Calculations on Y5Ge3 (yttrium germanide) (P63/mcm, No. 193) (at 300 K) with r2SCAN yield a median mean free path of heat carriers of 23 nm, a median vg (heat carriers) of 2.7 km s⁻¹ and a median τ of heat-carrying phonons of 8.8 ps.

Calculations on SrZnB2O5 (C2, No. 5) with r2SCAN yield a main Raman peak position of 407 cm-1, a percent of the area under the Raman spectrum due to the strongest band of 23, a scattering efficiency of the most intense Raman band of 18 ×10⁻⁹ per cm per sr, a sum of the scattering efficiencies of all Raman lines of 80 ×10⁻⁹ per cm per sr and an average high-frequency dielectric constant ε∞ of 2.88.

With r2SCAN, we obtain for La2Mo3O12 (lanthanum molybdenum oxide) (P-421m, No. 113) (remark: without LO-TO splitting) a highest-frequency Γ mode without LO–TO splitting of 976 cm-1.

Calculations on BeZnSi2As4 (I-4, No. 82) with r2SCAN (remark: signs depend on the cell's orientation) yield a piezoelectric matrix element d14 (strain-charge form) of 1.9 pC/N, a piezoelectric matrix element d15 (strain-charge form) of 0.1 pC/N, a piezoelectric matrix element d31 (strain-charge form) of 0.2 pC/N and a piezoelectric matrix element d36 (strain-charge form) of 2.2 pC/N.

With r2SCAN, we obtain for intermetallic PdBe5 (F-43m, No. 216) (remark: without LO-TO splitting) a highest-frequency Γ mode without LO–TO splitting of 872 cm-1.

With r2SCAN, we obtain for Sr6Sc2Al4O15 (strontium scandium aluminum oxide) (C2, No. 5) a powder SHG coefficient of 0.34 pm/V, a maximum SHG coefficient d for parallel pump and harmonic polarizations of 0.70 pm/V and a Miller δ of 0.025 pm/V.

Calculations on PbSb2O6-type SrSb2O6 (P-31m, No. 162) with r2SCAN yield a √⟨u²⟩ per Cartesian component for Sr at 0 K of 0.041 Å, a √⟨u²⟩ per Cartesian component for Sb at 0 K of 0.031 Å and a √⟨u²⟩ per Cartesian component for O at 0 K of 0.055 Å.

Calculations on Ba2Ga2O5 (Imma) with r2SCAN yield a modulus of volume elasticity of 116 GPa.

With r2SCAN+SOC, we obtain for holes in HfTiS4 (P2/m) (remark: The undoped crystal's own electrons and holes change the coefficient by 10 μV/K or more up to 10¹⁹ per cm³ at 600 K and up to 10¹⁹ at 900 K, and the second set's often at heavier doping and lower temperature too. Those values hang on the gap, and on giving electrons and holes the same relaxation time. r2SCAN usually makes a gap too narrow. HSE06 gives these bands a gap of 1.08 eV) a thermopower at 600 K for a doping level of 1e+18 cm⁻³ of 317 μV K⁻¹, a thermopower at 600 K for a doping level of 1e+19 cm⁻³ of 448 μV K⁻¹, a thermopower at 600 K for a doping level of 1e+20 cm⁻³ of 262 μV K⁻¹ and a thermopower at 600 K for a doping level of 1e+21 cm⁻³ of 97 μV K⁻¹.

Calculations on Al2O3 (Pbcn) (at 300 K) with r2SCAN yield a κL,a of 20 W m-1 K-1, a phonon thermal conductivity along b of 23 W m-1 K-1 and a LTC along the c-axis of 20 W m-1 K-1. Experiment gives Al2O3 (corundum, R-3c) a thermal conductivity of 0.3 W/(cm K) (in the basal plane, 298 K). Experiment gives Al2O3 (sapphire, R-3c) a thermal conductivity of 0.4 W/(cm K) (single crystal, along c, 300 K).

With r2SCAN, we obtain for luzonite-type In0.25Ga0.75P a max. longitudinal piezo coefficient e of 0.12 C m⁻², a maximum longitudinal piezoelectric strain coefficient of 1.0 pC/N, a largest shear piezoelectric modulus d of 1.7 pC/N, an abs(dh) of 0.0 pC/N, a highest longitudinal piezoelectric coefficient g of 9.4 mV m/N and a max. coupling kt² of 0.1 %.

Calculations on Dy2OS2 (Pnma, No. 62) with r2SCAN yield an ion-clamped dielectric constant of 5.60, an ionic contribution to the dielectric constant of 10.9, a refractive index n of 2.37, a refractive index anisotropy (Δn) of 0.153, a normal-incidence reflectance below the band gap of 0.165 and an optical polarizability of 14.3 Å³ per formula unit.